r²SCAN gives Al diffusion along the Σ7 (321)[-111] symmetric tilt grain boundary in fcc Cu (remark: this method missed its lab check) an activation energy including any defect formation (along [-111]) of 1.11 eV, an activation energy including any defect formation (along [1-45]) of 1.11 eV, an activation energy in the easiest direction minus the bulk's of -0.77 eV and an activation energy in the easiest direction minus the bulk's, plus the segregation energy of -0.90 eV. B2GP-PLYP-D3(BJ)//ωB97X-D3(BJ) predicts that the gas-phase dissociative electron attachment e⁻ + Cu(nacnac)(PF3) → Cu(PF3)⁻ + nacnac (nacnac: N,N'-dimethyl-2,4-pentanediiminato) (remark: not checked against measurements; spin-contaminated) has a thermochemical threshold energy at 0 K of 3.65 eV. ωB97X-D3(BJ) predicts that the homogeneous gas reaction in which SiF2(CH3)2 and Al(CH3)3 swap ligands to yield SiF(CH3)3 and Al(CH3)2F has an activation entropy at 298 K and 1 bar (from separated reactants, singlet path) of -188.7 J/(mol K) and a zero-point contribution to the activation enthalpy (from separated reactants, singlet path) of 8.6 kJ/mol. r²SCAN-D4/SMD//B3LYP-D4 gives the aqueous cleavage of the Mo-O bond of MoO2(OH)-OMoO2OH (a cluster model of MoO3) by OH⁻ (3 further explicit waters, etchant at 1 mol/L, hydrolysis) (remark: this method missed its lab check; the metal has fewer neighbors than in many solids, so may react far more easily than its film; the metal may hold too few waters; ωB97M-V's barriers on metals are below measured ones; forms with a further bridge, which can be much lower, were left out) a Gibbs energy barrier at 25 °C (largest rise from the reactants or any minimum reached first) of 22.8 kJ/mol and a log10 of the Eyring rate per bond in s⁻¹ (25 °C, 1 mol/L of etchant) of 8.8. rev-vdW-DF2 gives the reaction NiCl* → Ni* + Cl* on Ni-terminated δ-Ni2Si(100) (axes b < a < c) precovered with 15.3 Si per nm² (1.05 nm² cell) (remark: the barrier may be far too high, as the path may not begin at the reactant's lowest pose) a Ni-Cl distance in the transition state (breaking bond) of 2.34 Å, a magnitude of the transition state's imaginary frequency (rigid slab) of 35 cm-1, a net Bader charge on the adsorbate in the transition state of -0.86 e and a zero-point correction to the forward barrier of 0.00 eV. optB86b-vdW on r²SCAN geometries gives an Au interstitial in Ta2AlC (space group P6_3/mmc) (remark: not checked against measurements) a solution energy (against bulk Au) of 1.27 eV. r²SCAN+rVV10 predicts that the reaction AlCl3 → AlCl2* + Cl* (dissociative adsorption) on Co(0001) clean surface (0.84 nm² cell) has a zero-point correction to the adsorption energy before reaction of -0.01 eV. HISS + transition-state theory with a kT/h prefactor gives an N dangling bond (backed by two Si) near the interface of Si3N4 on GaN(1-100) (3.1 Å into the amorphous Si3N4 from interface 1, total charge 0, reaction: N• + H2 → N-H + H) (remark: one path at one site in one model; not checked against measurements) a log10 of the zero-point-corrected forward rate per second (at 125 °C) of 9.9, a log10 of the zero-point-corrected forward rate per second (at 400 °C) of 11.4, a log10 of the zero-point-corrected reverse rate per second (at 125 °C) of 1.8 and a log10 of the zero-point-corrected reverse rate per second (at 400 °C) of 6.6. PBEsol on HSE06 geometries predicts that the complex formed by substitutional vanadium on the Si site and substitutional F on the C site in 4H-SiC (4H polytype, charge -1, spin 3/2, on the hexagonal site of Si and the quasi-cubic site of C, about Cs symmetry, nucleus: C with 3 Si at 1.84 to 1.85 Å and 1 V at 2.13 Å, 2.13 Å from the atom with the most spin, mean of 2 alike) has an isotropic ¹³C hyperfine coupling a of -6.61 MHz, an axial ¹³C hyperfine coupling b (A∥ = a + 2b) of -0.50 MHz and a net spin on the atom (in its Voronoi cell) of 0.022 electrons. harmonic transition-state theory on rev-vdW-DF2 gives SiH3Cl* → SiH2Cl* + H* on the Si-terminated NiSi2(111) surface with 7.8 CO/nm² preadsorbed (1.15 nm² cell) (remark: this method missed its lab check on clean surfaces' barriers; the layer has a lower arrangement that the search missed; the surface itself rearranges; counts from the reactant's rearranged layer; the layer is metastable) a log10 of the reaction probability per collision from the gas (300 °C, if the layer doesn't block it) of -8.5. r²SCAN on HSE06 geometries gives Au on Si's site next to Sb on Si's site in diamond cubic Si (space group Fd-3m) (charge 0, spin 1, about C3v symmetry, nucleus: Si with 3 Si at 2.33 to 2.35 Å and 1 Sb at 2.53 Å, 4.17 Å from the atom with the most spin, mean of 3 alike) (remark: the ground state is unsure) a net spin on the atom (in its Voronoi cell) of 0.018 electrons. binary-encounter-Bethe (BEB) theory on G0W0 levels//ωB97X-D3(BJ) gives gaseous GeS2 (name: germanium disulfide) (remark: not checked against measurements) an electron-impact ionization rate coefficient (Maxwellian electrons, kT = 2 eV) of 4.4e-16 m³/s, an electron-impact ionization rate coefficient (Maxwellian electrons, kT = 3 eV) of 3.4e-15 m³/s, an electron-impact ionization rate coefficient (Maxwellian electrons, kT = 5 eV) of 2.1e-14 m³/s and an electron-impact ionization rate coefficient (Maxwellian electrons, kT = 10 eV) of 9.4e-14 m³/s. HSE06-D3(BJ)//r²SCAN+rVV10 gives the etch step (*Ge)2(*GeF)SiF → the surface without it + SiF2(g) (SiF2 leaving, with its neighbour's F) on (100)-(2×1) Si0.5Ge0.5 with one F on each dimer atom (at a site where one Si atom starts bonded to F at 1.59, Ge at 2.38, Ge at 2.39, Ge at 2.46 Å, 1.22 nm² cell) (remark: r2SCAN+rVV10 missed its lab check on desorption; for the first to leave a perfect terrace; one random arrangement of the alloy) a reaction energy (to the separated products) of 3.02 eV. HSE06 predicts that an Y–P defect pair (Y_Zr–P_Si) in zircon-type ZrSiO4 (charge +1, spin 1/2, about Cs symmetry, nucleus: Si with 4 O at 1.59 to 1.69 Å, 1.69 Å from the atom with the most spin) (remark: the isotropic part lacks core polarization) has an isotropic ²⁹Si hyperfine coupling a of 27.9 MHz and an axial ²⁹Si hyperfine coupling b (A∥ = a + 2b) of 1.05 MHz. r²SCAN on r²SCAN+rVV10 geometries predicts that a surface O atom (bonded to 2 Al, and to Hf of the adsorbate; level with the adsorbate-free surface's top heavy atom; O-Al 1.82 to 1.97 Å, O-adsorbate Hf 1.90 Å) beside the adsorbed product of the step O-H* + O-HfCl3* → (O)2HfCl2* + HCl (earlier: HfCl4 binds at O-H and loses Cl as HCl) on hydroxylated α-Al2O3(0001), with 15.3 bridging OH per nm² (coverage 0.73 per nm²) (remark: the product may have lower forms) has a Bader charge of O (ground state) of -1.42 e and a Bader charge of O (with the core hole, counting its charge) of -0.84 e. r²SCAN predicts that Zn-substituted wurtzite BeO (25% cation-site substitution) (stress-free, one quasi-random Be36Zn12O48 cell, single domain) (remark: not checked against measurements) has an elastic constant C11 of 352 GPa, an elastic constant C12 of 131 GPa, an elastic constant C13 of 110 GPa, an elastic constant C33 of 376 GPa and an elastic constant C44 of 102 GPa. RPBE on rescaled r²SCAN geometries gives a free-standing 0.42 nm thick (110) film of OsSi (space group Pm-3m) (2 atomic layers) (remark: this method missed its lab check on elements' work functions) a work function of 4.97 eV. ωB97M-V/SMD//B3LYP-D4 gives the oxidation of the In–N bond in the InN cluster model In(OH)2(H2O)-NH2 by Br2 in aqueous solution (3 further explicit waters, etchant at 1 mol/L, multistep oxidation) (remark: this method missed its lab check; includes the metal's uptake of water; the metal may hold too few waters) a Gibbs energy of the product complex relative to the separated reactants (25 °C) of -66.2 kJ/mol. ωB97M-V/C-PCM//B3LYP-D4 predicts that aqueous-phase scission of the indium–phosphorus bond in In(OH)2(H2O)-PH2 (a molecular model for InP) by HBr (3 further explicit waters, etchant at 1 mol/L, its parts already together, a path on which the metal first binds the new group) (remark: this method missed its lab check; in ωB97M-V/SMD it lies below a neighboring minimum, so is no barrier from that side; includes the metal's uptake of water; the metal may hold too few waters) has a Gibbs energy of the third transition state relative to the separated reactants (In-P breaks, 25 °C) of -53.1 kJ/mol. PBEsol on r²SCAN+rVV10 geometries gives a short-circuited HfN(111)/ZnO(0001)/HfN(111) capacitor with a wurtzite film and Hf-terminated electrodes (8 cation planes thick, rock-salt HfN strained to fit the film, single domain) (remark: the same calculation in r2SCAN+rVV10 missed its lab check; an interface reacted; sensitive to the k-mesh; a band edge is near the Fermi level in r2SCAN+rVV10, so carriers may spill into the film; includes any change in the interface's bonding) a change in the electron barrier on polarization switching (pointing away from the electrode minus toward it) of 0.17 eV. HSE06 on r²SCAN geometries gives a Ga atom (bonded to 6 O at 1.93 to 2.34 Å) in amorphous In-Ga mixed oxide with a molar In-to-Ga ratio of 1:1 (defect-free, quenched sample 6) (remark: such values missed their lab check; a learned potential made the glass) a quadrupole coupling C_Q of ⁷¹Ga of 18.0 MHz. HSE06 gives substitutional Pt on the In site in zinc-blende InP (space group F-43m) (in its lowest form at each charge) (remark: the spin is unsure) an isotropic principal value of the elastic dipole (positive if it expands the crystal) (charge 0) of -5.7 eV. optB88-vdW//rev-vdW-DF2 gives CHCHC(C)CHCH adsorbed on Si-terminated HfSi(210) (axes b < c < a) (remark: the same calculation in rev-vdW-DF2 missed its lab check) a formation energy (against CH4(g) and H2(g)) of 7.03 eV. r²SCAN+rVV10 gives O vacancy in the vicinity of the a-SiO2/a-Al2O3 interface (6.1 Å into the amorphous SiO2 from interface 1, total charge 0, reaction: among the atoms of Si-Si + HF, a step that breaks F-H and forms Si-H and Si-F) (remark: one path at one site in one model; a more direct path may be much lower; may include a change elsewhere in the stack; the reactants have a lower arrangement; not checked against measurements) a forward barrier of 0.06 eV.